First-principles data

With r2SCAN-D4/SMD//B3LYP-D4, we obtain for HOCl + SiH2(SiH3)2 → HCl + SiH(OH)(SiH3)2 (in water) (1 molar in pure water, molecules treated as undissociated, explicit solvent omitted) (remark: checked against only a few measurements) a ΔG of reaction (25 °C) of -313.4 kJ/mol. With ωB97M-V/SMD//B3LYP-D4, we obtain for the aqueous reaction H3PO4 + H8O6Si4 (SMILES O[Si]1(O)O[SiH2]O[SiH2]O[SiH2]O1) → Si(OH)2(OP(O)(OH)2)(OSiH2OSiH2OSiH2OH) (1 molar in pure water, molecules treated as undissociated, explicit solvent omitted) (remark: checked against only a few measurements) a ΔG of reaction (25 °C) of 24.2 kJ/mol and an electronic energy of reaction of -37.3 kJ/mol. Calculations on the reaction in water with NH2OH and Si(NH2)3(N(SiH3)2) as reactants and Si(NH2)3(ONH2) and SiH3(NHSiH3) as products (1 molar in pure water, molecules treated as undissociated, explicit solvent omitted) with ωB97M-V/C-PCM//B3LYP-D4 (remark: checked against only a few measurements) yield a ΔG of reaction (25 °C) of -28.0 kJ/mol. With ωB97M-V/SMD//B3LYP-D4, we obtain for the aqueous reaction HF + [SiH(OH)(BH3)(SiH3)]⁻ → [SiF(OH)(BH3)(SiH3)]⁻ + H2 (1 molar in pure water, molecules treated as undissociated, explicit solvent omitted) (remark: ωB97M-V favors borates' fluorination far too much, to judge by measurements; the continuum hydrates HF too weakly; continuum solvation is poor at so high a charge) a ΔG of reaction (25 °C) of -121.1 kJ/mol and an electronic energy of reaction of -119.7 kJ/mol. Calculations on H2O2 + SiH2(GeH3)2 → SiH2(OOH)(GeH3) + GeH4 (in water) (1 molar in pure water, molecules treated as undissociated, explicit solvent omitted) with ωB97M-V/SMD//B3LYP-D4 (remark: checked against only a few measurements) yield a ΔG of reaction (25 °C) of -43.4 kJ/mol and an electronic energy of reaction of -37.9 kJ/mol. With DLPNO-CCSD(T)/CBS//B3LYP-D4 plus ωB97M-V/SMD solvation, we obtain for the reaction in water with HF and Ti(NH2)3(NHTi(NH2)3) as reactants and TiF(NH2)3 and Ti(NH2)4 as products (1 molar in pure water, molecules treated as undissociated, explicit solvent omitted) (remark: checked against only a few measurements; the continuum hydrates HF too weakly) a ΔG of reaction (25 °C) of -54.6 kJ/mol. Calculations on HF + SiHF2(GeH3) → SiHF3 + GeH4 (in water) (1 molar in pure water, molecules treated as undissociated, explicit solvent omitted) with LC-ωPBE-D3(BJ)/SMD//B3LYP-D4 (remark: checked against only a few measurements; the continuum hydrates HF too weakly) yield a ΔG of reaction (25 °C) of -127.5 kJ/mol. With LC-ωPBE-D3(BJ)/SMD//B3LYP-D4, we obtain for HCl + Ge(OH)2(SiH3)2 → GeCl(OH)2(SiH3) + SiH4 (in water) (1 molar in pure water, molecules treated as undissociated, explicit solvent omitted) (remark: checked against only a few measurements) a ΔG of reaction (25 °C) of -68.9 kJ/mol.